Computed values

According to r²SCAN+U+rVV10, orthorhombic MoWYO6 (No. 33) has a volume of 12 Å³ per atom.